Computed values

| Compound | Case | Method | Remark | Molecular adsorption energy (negative if bound) [eV] |
|---|---|---|---|---|
| pristine (100) surface of TiN | bis(acetylacetonato)dicarbonylruthenium adsorbed on a full inhibitor layer of aniline (bound by aniline → C6H6N* + ½ H2; 4.5 per nm²), less one molecule per cell,, cell footprint 1.78 nm² | r2SCAN+rVV10 | not checked against measurements | -0.86 |
| pristine W(110) | tetraisopropoxohafnium adsorbed on a full inhibitor layer of butanethiol (bound by BuSH → C4H9S* + ½ H2; 6.1 per nm²), cell footprint 1.48 nm² | r2SCAN+rVV10 | not checked against measurements | -0.72 |
| a-HfO2 with an OH site density of 6.7 sites/nm² | GeCl4 adsorbed, cell footprint 1.19 nm² | r2SCAN+rVV10 | not checked against measurements; one patch of a glass that a learned potential made | -1.37 |
| bare Ru(0001) | tricarbonyl(trimethylenemethane)ruthenium adsorbed on a full inhibitor layer of 1,3-diisopropylimidazol-2-ylidene (bound by IiPr → C9H15N2* + ½ H2; 1.9 per nm²), 1.57 nm² cell | r2SCAN+rVV10 | not checked against measurements | -0.48 |
| amorphous SiO2 slab terminated by 4.1 F per nm² | methoxo(methyl)bis(methylcyclopentadienyl)hafnium adsorbed, cell footprint 1.45 nm² | optB88-vdW//r2SCAN+rVV10 | not checked against measurements; one patch of a glass that a learned potential made; the adsorbed molecule has a nearly broken bond; the slab has a lower form | -1.04 |